Simulation summary

AlAs in F-43m, interstitial hydrogen at an intrinsic stacking fault on the (111) plane, defect charge of +1
functional: PBEsol on r²SCAN geometries
remark: not checked against measurements
minimum segregation energy over sites in the planar fault, for the side of the polar fault on which the defect has the lower energy, negative if bound to the fault: -0.044 eV

MoSi2 in I4/mmm, Cu on Mo's site at the stacking fault on (110), with a shift of 1/4[1-11]
functional: PBEsol on r²SCAN geometries
remark: not checked against measurements
E_seg at the site nearest the fault plane, negative for binding: 0.651 eV
segregation energy at the lowest-energy site near the fault (negative = bound): -0.149 eV

gallium substituting for a single silicon atom 0.6 Å beneath the nickel-terminated (100) surface of delta-Ni2Si, c > a > b cell setting
functional: BEEF-vdW on rescaled rev-vdW-DF2 geometries
remark: the same calculation in rev-vdW-DF2 missed its lab check on pure metals
impurity segregation energy, E(this site) − E(same site type 3.5 Å deep): -0.18 eV

Al in Fm-3m, La_Al at the unstable stacking fault along the 1/6[11-2] slip path on (111)
functional: PBEsol on r²SCAN geometries
remark: not checked against measurements
E_seg at the site nearest the fault plane, negative for binding: -0.480 eV

Pt in Fm-3m, interstitial hydrogen at an intrinsic stacking fault on the (111) plane
functional: PBEsol on r²SCAN geometries
remark: not checked against measurements
E_seg at the most favorable fault site, negative for attraction to the fault: -0.109 eV

Ru in Fm-3m, Si_Ru at the (111) intrinsic stacking fault
functional: r²SCAN (VASP)
remark: not checked against measurements; the reference site may not be converged
E_seg at the site nearest the fault plane, negative for binding: 0.266 eV
segregation energy at the lowest-energy site near the fault (negative = bound): -0.047 eV

Cu(110) with one top-layer Cu atom replaced by B
functional: BEEF-vdW on rescaled rev-vdW-DF2 geometries
remark: the same calculation in rev-vdW-DF2 missed its lab check on pure metals; reference state: a whole plane shifted sideways, so it may depend on the slab's size
impurity segregation energy, E(this site) − E(same site type 3.7 Å deep): -0.66 eV

Au in Fm-3m, Li on Au's site at the intrinsic stacking fault on (111)
functional: r²SCAN (VASP)
remark: not checked against measurements
E_seg at the site nearest the fault plane, negative for binding: 0.025 eV
segregation energy at the lowest-energy site near the fault (negative = bound): 0.002 eV

SiC in P63mc, interstitial He at the stacking fault (4,1) on (0001), 4H polytype, Zhdanov numbers counted towards the Si face, charge 0
functional: r²SCAN (VASP)
remark: not checked against measurements
ΔE_seg (most stable site in or adjacent to the fault, < 0 if bound): -0.009 eV

Ge in Fd-3m, Se on Ge's site at the extrinsic stacking fault on (111), charge 0
functional: PBEsol on rescaled r²SCAN geometries (VASP)
remark: not checked against measurements; the reference site may not be converged
E_seg at the site nearest the fault plane, negative for binding: -0.141 eV

one arsenic atom incorporated on the nickel sublattice of NiAl at 1.4 Å below the aluminum-terminated (100) face
functional: rev-vdW-DF2
remark: this method missed its lab check on pure metals; metastable, as the impurity lies over 1 eV lower away from the site
impurity segregation energy, E(this site) − E(same site type 4.3 Å deep): -0.36 eV

one ruthenium atom incorporated on the cobalt sublattice of CoSi2 at 0.7 Å below the silicon-terminated (111) face
functional: r²SCAN+rVV10 on rescaled rev-vdW-DF2 geometries
remark: the same calculation in rev-vdW-DF2 missed its lab check on pure metals; the thin clean slab is slightly more stable with its upper planes slid; reference state: a whole plane shifted sideways, so it may depend on the slab's size
impurity segregation energy, E(this site) − E(same site type 3.8 Å deep): -0.38 eV

Mo in Im-3m, Pd on Mo's site at the coherent twin boundary on (112)
functional: PBEsol on r²SCAN geometries
remark: not checked against measurements
E_seg at the site nearest the fault plane, negative for binding: -0.442 eV
segregation energy at the lowest-energy site near the fault (negative = bound): -0.529 eV

Rh in Fm-3m, substitutional W solute on the Rh site at a coherent (111) twin boundary
functional: RPBE on r²SCAN geometries
remark: not checked against measurements
E_seg at the site nearest the fault plane, negative for binding: -0.053 eV
segregation energy at the lowest-energy site near the fault (negative = bound): -0.088 eV

one aluminum atom incorporated on the silicon sublattice of ScSi at 0.4 Å below the scandium-terminated (010) face, axes c < a < b
functional: BEEF-vdW on rescaled rev-vdW-DF2 geometries
remark: the same calculation in rev-vdW-DF2 missed its lab check on pure metals; run without spin, though it may be magnetic; reference state: run without spin, though it may be magnetic
impurity segregation energy, E(this site) − E(same site type 5.4 Å deep): -0.23 eV

RuAl in Pm-3m, substitutional Hf on the Ru sublattice at an anti-phase boundary on (112), displacement vector 1/2[11-1], after lateral displacement from the ideal structure
functional: DFT (r2SCAN)
remark: not checked against measurements
E_seg at the site nearest the fault plane, negative for binding: -0.849 eV

InAs in F-43m, substitutional Sn solute on the In site at a coherent (111) twin boundary, rotational twin, defect charge q = +1
functional: DFT (r2SCAN)
remark: not checked against measurements
dopant segregation energy at the site closest to the fault plane, taken from the side of the polar fault with the lower dopant energy, negative values meaning segregation is favored: 0.009 eV
minimum segregation energy over sites near the planar fault, for the side of the polar fault on which the defect has the lower energy, negative if bound to the fault: -0.002 eV

AlP in F-43m, interstitial sodium at an intrinsic stacking fault on the (111) plane, defect charge of +1
functional: PBEsol on rescaled r²SCAN geometries (VASP)
remark: not checked against measurements; uncertain by about 0.005 eV from the potential step across the fault
minimum segregation energy over sites in the planar fault, for the side of the polar fault on which the defect has the lower energy, negative if bound to the fault: -0.573 eV

TaSi2 in P6222, Ni_Ta at the (0001) stacking fault, fault vector 1/6[2-1-10]
functional: PBEsol on r²SCAN geometries
remark: not checked against measurements; a lower structure may be missing
E_seg at the site nearest the fault plane, negative for binding: 0.360 eV
segregation energy at the lowest-energy site near the fault (negative = bound): -0.194 eV

ZnTe in F-43m, substitutional I solute on the Te site at a coherent (111) twin boundary, rotational twin, defect charge q = +1
functional: DFT (r2SCAN)
remark: not checked against measurements
dopant segregation energy at the site closest to the fault plane, taken from the side of the polar fault with the lower dopant energy, negative values meaning segregation is favored: -0.013 eV

ZnO in P63mc, Sb substituting for O at the I1 intrinsic stacking fault on (0001), defect charge of -1
functional: PBEsol on r²SCAN geometries
remark: not checked against measurements
dopant segregation energy at the site closest to the fault plane, taken from the side of the polar fault with the lower dopant energy, negative values meaning segregation is favored: -0.043 eV
minimum segregation energy over sites near the planar fault, for the side of the polar fault on which the defect has the lower energy, negative if bound to the fault: -0.063 eV

Ag in Fm-3m, Se on Ag's site at the intrinsic stacking fault on (111)
functional: PBEsol on rescaled r²SCAN geometries (VASP)
remark: not checked against measurements
E_seg at the site nearest the fault plane, negative for binding: -0.088 eV

AlN in P63mc, Be substituting for Al at a prismatic stacking fault (PSF) on (11-20), shift vector 1/2[1-101], supercell charge -1
functional: PBEsol on r²SCAN geometries
remark: not checked against measurements
E_seg at the site nearest the fault plane, negative for binding: -0.124 eV

RhAl in Pm-3m, substitutional Mn on the Rh sublattice at an anti-phase boundary on (110), displacement vector 1/2[1-11], after lateral displacement from the ideal structure
functional: PBEsol on r²SCAN geometries
remark: not checked against measurements; this method finds another magnetic state
E_seg at the site nearest the fault plane, negative for binding: -0.079 eV